DFT results

Crystal & Space group & System & Theory & Remark & Result \\
\hline
Ru(0001)-(2×2) with 0.25 ML of O in hcp sites & - & surface Ru atom (bonded to O and 9 Ru, and to C and Co of the adsorbate; 1.1 Å below the adsorbate-free surface's top heavy atom; one of 2 alike) beside intact adsorbed CoCp(CO)2, coverage = 0.99/nm2 & PBEsol ΔSCF on r2SCAN+rVV10 geometries & its lab check passed, but had no case like this & ruthenium 3d5/2 electron binding energy below the Fermi level after calibration against a single experimental peak 280.16 eV; ΔBE(Ru 3d5/2) vs. the substrate peak 0.16 eV \\
gadolinium-doped tetragonal ZrO₂ (space group P42/nmc) with Gd on 12.5% of its cation sites and compensating vacancies on 3.12% of its O sites & - & Zr₂₈Gd₄O₆₂ SQS supercell, one configuration, matched to the polar phase's (001) plane at 0% biaxial strain, own lowest-energy orientation & r2SCAN+rVV10 & the tetragonal cell is distorted, and is tetragonal only on average & mean Born dynamical charge of Gd 4.03 e; mean Born dynamical charge of Zr 5.34 e; mean Born dynamical charge of O -2.67 e \\
zinc-blende GeSi & F-43m & Nb(Ge), ordered approximant, q = -1 defect with 2 unpaired e⁻, 1E20 defects/cc, free-carrier scattering not included & PBEsol (partly with r2SCAN force constants) + T-matrix and Boltzmann transport & the same calculation in r2SCAN missed its lab check on dopants that give free carriers; leaves out scattering by the defect's spin or reorientation; from a small supercell, whose images affect the defect strongly; the real, disordered material conducts heat much less well & mean defect scattering rate of 0.5 THz phonons 0.061 ns⁻¹; mean defect scattering rate of 1 THz phonons 1.1 ns⁻¹; mean defect scattering rate of 1.5 THz phonons 8.1 ns⁻¹; mean defect scattering rate of 2 THz phonons 160 ns⁻¹; mean defect scattering rate of 3 THz phonons 90 ns⁻¹; mean defect scattering rate of 4 THz phonons 73 ns⁻¹ \\
Σ89 (13 3 0)[001] symmetric tilt grain boundary in bcc W & - & - & RPBE & not checked against measurements & interfacial work of separation 4.95 J/m^2 \\
pristine β-Si₃N₄(0001) & - & surface Si atom (bonded to 4 N; 1.6 Å below the surface's top heavy atom; one of 9 alike) & r2SCAN ΔSCF on r2SCAN+rVV10 geometries & its lab check passed, but had no case like this; the surface is metastable, as it has a lower form & Si 2p3/2 CEBE (vs. vacuum, calibrated to one measured line) 106.64 eV \\
near-interface oxygen vacancy in a-HfO₂/a-SiO₂ & - & 0.3 Å into the a-HfO₂ from interface 1 & HISS & one site in one model; shallow levels aren't counted; a lower structure may be missing & stable defect charge at EF − EV = 0, with EV that of a-HfO₂ 2 e; charge state of lowest formation energy at the conduction band minimum of amorphous HfO₂ 0.00 e \\
oxidation of the Ge–Si bond in the SiGe cluster model GeH(GeH₃)(SiH₃)-SiH₃ by HO₂⁻ in water & - & with 3 extra water molecules treated explicitly, 1 mol L⁻¹ etchant, oxidation via a multistep mechanism & PBE0-D3(BJ)/SMD//B3LYP-D4 & this method missed its lab check; ωB97M-V's barriers for Ge and SiGe are far above those from measured etch rates & maximum Gibbs energy rise from the reactants or any minimum to a later transition state at 25 °C 46.8 kJ/mol; decadic logarithm of the Eyring–Polanyi rate per bond in s⁻¹ at 25 °C with etchant at 1 mol dm⁻³ 4.6 \\
reaction GaF(NH₂)(g) + e⁻ → Ga(NH₂)⁺(g) + F(g) + 2e⁻ & - & - & CCSD(T)//ωB97X-D3(BJ) & not checked against measurements & thermodynamic energy threshold E_thr at 0 K 12.09 eV \\